Simulation summary

clean (100)-oriented TiN surface, reaction Mo(PhEt)2 → C16H19Mo* + H* (by C-H scission, on the surface's metal atoms; Mo(PhEt)2 = bis(ethylbenzene)molybdenum), 1.16 nm² surface unit cell, gas-phase pressure of 10 Pa
functional: transition-state theory on rev-vdW-DF2//r2SCAN+rVV10
remark: this method missed its lab check on sticking probabilities; crowded by its periodic images
k_B T² d ln k/dT for the reaction from the adsorbed state at 250 °C: 1.06 eV
lg(k/s⁻¹) for the reaction starting from the adsorbed state, 250 °C: 2.2

methylated amorphous SiO2 with 2.8 Si-CH3/nm² and 1.4 OH/nm² (model of SiOCH), reaction O-H* + RuCp2 → O-Ru(C5H5)* + CpH (RuCp2 = bis(cyclopentadienyl)ruthenium), 1.45 nm² surface unit cell, gas-phase pressure of 10 Pa
functional: transition-state theory on HSE06-D3(BJ)//r2SCAN+rVV10
remark: r2SCAN+rVV10 missed its lab check on sticking probabilities; a lower path may exist; one patch of a glass that a learned potential made; the slab may have a lower form
k_B T² d ln k/dT for the reaction from the adsorbed state at 250 °C: 2.15 eV
lg(k/s⁻¹) for the reaction starting from the adsorbed state, 250 °C: -8.5
log10 of the rate constant of the reverse reaction in s⁻¹ at 250 °C: 6.9
log10 of the reaction probability per impingement at T = 250 °C: -19.2

amorphous Si3N4 with 4.3 NH2 and 4.3 NH per nm², reaction [C4H11O3Si]* + Mo(CO)6 → [C4H11O3Si]Mo(CO)5* + CO at a full inhibitor layer of butyltrihydroxysilane (bound by Si(nBu)(OH)3 + NH2* → SiC4H11O3* + NH3; 3.4 per nm²), less one molecule per cell,, 1.16 nm² cell, gas at 10 Pa
functional: transition-state theory on r2SCAN+rVV10
remark: not checked against measurements; an unconfirmed saddle; its edge-sharing tetrahedra may be unusually reactive; one patch of a glass that a learned potential made; the reference layer relaxed to a lower form; the slab has a lower form; with estimated vibrations
k_B T² d ln k/dT for the reaction from the adsorbed state at 250 °C: 1.37 eV
log10 of the prefactor of the reaction from the adsorbed state in s⁻¹ at 250 °C: 11.6
lg(k/s⁻¹) for the reaction starting from the adsorbed state, 250 °C: -1.6
log10 of the rate constant of the reverse reaction in s⁻¹ at 250 °C: 7.0
log10 of the reaction probability per impingement at T = 250 °C: -11.2

bare tungsten(110), reaction Zr(NMe2)4 → C8H23N4Zr* + H* (by C-H scission; Zr(NMe2)4 = tetrakis(dimethylamido)zirconium), 1.13 nm² surface unit cell, gas-phase pressure of 10 Pa
functional: transition-state theory on optB88-vdW//r2SCAN+rVV10
remark: r2SCAN+rVV10 missed its lab check on sticking probabilities
k_B T² d ln k/dT for the reaction from the adsorbed state at 250 °C: 0.32 eV
lg(k/s⁻¹) for the reaction starting from the adsorbed state, 250 °C: 10.1
log10 of the rate constant of the reverse reaction in s⁻¹ at 250 °C: 2.3
log10 of the reaction probability per impingement at T = 250 °C: 0.0

amorphous HfO2 film surface with an areal OH density of 6.7/nm², reaction [C5H7O2]* + HfCp2Me2 → Me* + [C5H7O2]Hf(C5H5)2Me* (HfCp2Me2 = bis(cyclopentadienyl)dimethylhafnium) at a full inhibitor layer of acetylacetone (enol) (bound by Hacac + OH* → C5H7O2* + H2O; 3.3 per nm²), less one molecule per cell,, 1.19 nm² surface unit cell, gas-phase pressure of 10 Pa
functional: transition-state theory on rev-vdW-DF2//r2SCAN+rVV10
remark: not checked against measurements; an unconfirmed saddle; one patch of a glass that a learned potential made; with estimated vibrations
k_B T² d ln k/dT for the reaction from the adsorbed state at 250 °C: 1.49 eV
lg(k/s⁻¹) for the reaction starting from the adsorbed state, 250 °C: -3.1
log10 of the site-normalized forward reaction rate in s⁻¹ at 250 °C, treating the reaction as irreversible: -12.7

bare copper(111), reaction HfI4 → HfI3* + I* at a full inhibitor layer of pyridine (bound by pyridine → C5H4N* + ½ H2; 4.7 per nm²), 1.48 nm² surface unit cell, gas-phase pressure of 10 Pa
functional: transition-state theory on optB88-vdW//r2SCAN+rVV10
remark: not checked against measurements; the inhibitors move aside, over an unknown barrier; with estimated vibrations
k_B T² d ln k/dT for the reaction from the adsorbed state at 250 °C: 1.19 eV
lg(k/s⁻¹) for the reaction starting from the adsorbed state, 250 °C: 1.3
log10 of the rate constant of the reverse reaction in s⁻¹ at 250 °C: 10.9
log10 of the site-normalized forward reaction rate in s⁻¹ at 250 °C, treating the reaction as irreversible: -6.3

bare ruthenium(0001), reaction RuO4 → RuO3* + O* at a full inhibitor layer of butylphosphonic acid (bound by BuPO3H2 → PC4H10O3* + ½ H2; 5.7 per nm²), less one molecule per cell,, 1.57 nm² surface unit cell, gas-phase pressure of 10 Pa
functional: transition-state theory on optB88-vdW//r2SCAN+rVV10
remark: not checked against measurements; from a constrained structure, not a true saddle; other bonds change too; the adsorbed precursor is ionized, so this holds only at about one per cell; the rate leaves out the wait in a deeper state, so may be far too fast; the reference layer relaxed to a lower form; the top may be a constrained point on the way into the layer; with estimated vibrations
k_B T² d ln k/dT for the reaction from the adsorbed state at 250 °C: 0.13 eV
lg(k/s⁻¹) for the reaction starting from the adsorbed state, 250 °C: 10.4

bare Mo(110), reaction Ru(EtCp)2 → C14H17Ru* + H* (by C-H scission; Ru(EtCp)2 = bis(ethylcyclopentadienyl)ruthenium) at a full inhibitor layer of 3-hexyne (bound by hexyne → C6H9* + ½ H2; 3.3 per nm²), 1.54 nm² cell, gas at 10 Pa
functional: transition-state theory on r2SCAN+rVV10
remark: not checked against measurements; an unconfirmed saddle; the inhibitors move aside, over an unknown barrier; with estimated vibrations
k_B T² d ln k/dT for the reaction from the adsorbed state at 250 °C: 1.77 eV
log10 of the prefactor of the reaction from the adsorbed state in s⁻¹ at 250 °C: 12.9
lg(k/s⁻¹) for the reaction starting from the adsorbed state, 250 °C: -4.2
log10 of the rate constant of the reverse reaction in s⁻¹ at 250 °C: 1.8
log10 of the reaction probability per impingement at T = 250 °C: -15.7

amorphous Al2O3 film surface with an areal OH density of 7.2/nm², reaction [C6H6N]* + MoCl5 → Cl* + [C6H6N]MoCl4 at a full inhibitor layer of aniline (bound by aniline + OH* → C6H6N* + H2O; 4.5 per nm²), 1.11 nm² surface unit cell, gas-phase pressure of 10 Pa
functional: transition-state theory on rev-vdW-DF2//r2SCAN+rVV10
remark: not checked against measurements; a higher saddle may lie on the way; from a constrained structure, not a true saddle; one patch of a glass that a learned potential made; the constraint may raise the top; the slab has a lower form; with estimated vibrations
k_B T² d ln k/dT for the reaction from the adsorbed state at 400 °C: 2.75 eV
lg(k/s⁻¹) for the reaction starting from the adsorbed state, 400 °C: -10.3
log10 of the reaction probability per impingement at T = 400 °C: -23.7

amorphous Ta2O5 film surface with an areal OH density of 4.7/nm², reaction O-H* + Ru(tmm)(CO)3 → O-Ru(CO)3(tmm·H)* (Ru(tmm)(CO)3 = tricarbonyl(trimethylenemethane)ruthenium) at a full inhibitor layer of bis(dimethylamino)dimethylsilane (bound by SiMe2(NMe2)2 + H* → SiC4H12N* + C2H7N; 3.1 per nm²), less one molecule per cell,, 1.27 nm² surface unit cell, gas-phase pressure of 10 Pa
functional: transition-state theory on r2SCAN+rVV10
remark: not checked against measurements; from a constrained structure, not a true saddle; one patch of a glass that a learned potential made; the slab has a lower form; with estimated vibrations
k_B T² d ln k/dT for the reaction from the adsorbed state at 250 °C: 1.10 eV
log10 of the prefactor of the reaction from the adsorbed state in s⁻¹ at 250 °C: 12.9
lg(k/s⁻¹) for the reaction starting from the adsorbed state, 250 °C: 2.3
log10 of the rate constant of the reverse reaction in s⁻¹ at 250 °C: 4.3
log10 of the site-normalized forward reaction rate in s⁻¹ at 250 °C, treating the reaction as irreversible: -7.0

2×1 reconstruction of the Si0.5Ge0.5 (100) surface terminated with one hydrogen per dimerized atom, reaction Si-H* + aniline → Si-NHPh* + H2, 1.22 nm² surface unit cell, gas-phase pressure of 10 Pa
functional: transition-state theory on optB88-vdW//r2SCAN+rVV10
remark: r2SCAN+rVV10 missed its lab check on sticking probabilities; one random arrangement of the alloy
k_B T² d ln k/dT for the reaction from the adsorbed state at 250 °C: 1.49 eV
lg(k/s⁻¹) for the reaction starting from the adsorbed state, 250 °C: -2.8
log10 of the rate constant of the reverse reaction in s⁻¹ at 250 °C: -6.5
log10 of the reaction probability per impingement at T = 250 °C: -15.1

hydroxylated monoclinic ZrO2(-111) with 4.5 bridging OH nm⁻², reaction [C4H11O3P]* + Ru(tmm)(CO)3 → [C4H11O3P]Ru(tmm)(CO)2* + CO (Ru(tmm)(CO)3 = tricarbonyl(trimethylenemethane)ruthenium) at a full inhibitor layer of butylphosphonic acid (bound by BuPO3H2 + OH* → PC4H10O3* + H2O; 4.5 per nm²), 1.33 nm² surface unit cell, gas-phase pressure of 10 Pa
functional: transition-state theory on ωB97M-V//r2SCAN+rVV10
remark: not checked against measurements; an unconfirmed saddle; the reference layer relaxed to a lower form; with estimated vibrations
k_B T² d ln k/dT for the reaction from the adsorbed state at 250 °C: 1.78 eV
lg(k/s⁻¹) for the reaction starting from the adsorbed state, 250 °C: -3.9
log10 of the rate constant of the reverse reaction in s⁻¹ at 250 °C: 9.3
log10 of the reaction probability per impingement at T = 250 °C: -17.5

native oxide of molybdenum, modeled as amorphous MoO3 with 4.1 OH per nm², reaction O-H* + MoO2Cl2 → O-MoO2Cl* + HCl at a full inhibitor layer of (dimethylamino)trimethylsilane (bound by SiMe3(NMe2) + H* → SiC3H9* + C2H7N; 2.7 per nm²), less one molecule per cell,, 1.46 nm² surface unit cell, gas-phase pressure of 10 Pa
functional: transition-state theory on ωB97M-V//r2SCAN+rVV10
remark: not checked against measurements; from a constrained structure, not a true saddle; one patch of a glass that a learned potential made; with estimated vibrations
k_B T² d ln k/dT for the reaction from the adsorbed state at 400 °C: 0.88 eV
lg(k/s⁻¹) for the reaction starting from the adsorbed state, 400 °C: 6.6
log10 of the reaction probability per impingement at T = 400 °C: -4.5